[SevenNet-0 (machine-learned potential)] sodium thioarsenite (R3c): compression modulus = 20 GPa
[PBEsol] ilmenite-type lithium tantalate: computed band gap = 4.39 eV [expt.: LiTaO3 (R3c): band gap = 4.7 eV]